r²SCAN gives orthorhombic W5SrSi3 (Cmmm, orthorhombic) an energy of formation of 0.02 eV per atom.
r²SCAN gives orthorhombic Ga2Ni3As (Pnma, orthorhombic) an energy of formation of -0.33 eV per atom.